Calculated properties

TaIr$_2$Ga(100) slab (I4/mmm), t$_{film}$ = 6.0 Å by HSE -> calculated band gap 0.00 eV